Task: estimate the AK13 result for GaAlBaO4 [Cc].
Answer: mean electronic relative permittivity 2.837 and long-wavelength refractive index (mean over directions) 1.684

Q: What does r2SCAN+D4 give for BiHgCsBr3Cl3 [P1] (in the RbHgBiBr3Cl3 lattice)?
A: The mean electronic relative permittivity is 3.307 and the long-wavelength refractive index (mean over directions) is 1.819.

Q: What does DFT (PBEsol) give for Bi2CaSrB2S8 [Cm]?
A: The mean electronic relative permittivity is 7.298 and the long-wavelength refractive index (mean over directions) is 2.701.

Q: What does r2SCAN meta-GGA give for Lu3GaSiGe3O14 [C2/m]?
A: The mean electronic relative permittivity is 4.066 and the long-wavelength refractive index (mean over directions) is 2.016.

Q: What does DFT (PBEsol) give for NaKTeCl6 [P312]?
A: The mean electronic relative permittivity is 2.991, the long-wavelength refractive index (mean over directions) is 1.729 and the birefringence (extraordinary less ordinary index) is -0.059.

Task: estimate the r2SCAN+D3(BJ) result for MgK2GeSe4 [I-42m] (under biaxial strain of +1.2% in the (110) plane).
Answer: mean electronic relative permittivity 4.640 and long-wavelength refractive index (mean over directions) 2.154

Task: estimate the DFT (PBEsol) result for Ba4TeSeH4 [Cmmm].
Answer: mean electronic relative permittivity 5.713 and long-wavelength refractive index (mean over directions) 2.390

Task: estimate the r2SCAN meta-GGA result for wurtz-kesterite ZnAg2SiS4.
Answer: mean electronic relative permittivity 5.807 and long-wavelength refractive index (mean over directions) 2.410

Task: estimate the DFT (PBEsol) result for Ba2AuP [Fm-3m] (remark: doubtful).
Answer: mean electronic relative permittivity 20.45 and long-wavelength refractive index (mean over directions) 4.522

Q: What does DFT (PBEsol) give for half-Heusler IrTiAs (remark: doubtful)?
A: The mean electronic relative permittivity is 19.09 and the long-wavelength refractive index (mean over directions) is 4.369.

Q: What does r2SCAN+D3(BJ) give for MgZnS2 [I-42d] (at 3 GPa)?
A: The mean electronic relative permittivity is 4.524, the long-wavelength refractive index (mean over directions) is 2.127 and the birefringence (extraordinary less ordinary index) is 0.015.

Q: What does DFT-LDA give for RuSr2H6 [Fm-3m]?
A: The mean electronic relative permittivity is 4.601, the long-wavelength refractive index (mean over directions) is 2.145 and the birefringence (extraordinary less ordinary index) is 0.000.